Calculated properties

Formula  Case  Method  Remark  +2/0 CTL referenced to the 4H-SiC VBM [eV]  +1/0 CTL referenced to the 4H-SiC VBM [eV]
an O vacancy near the interface of nitrided SiO2 on 4H-SiC(11-20)  3.4 Å into the amorphous SiO2 from interface 1, at a site bonded to 2 Si  HISS  one site in one model; one charge is only metastable; the same calculation in HSE06 missed its lab check  -0.05  -0.63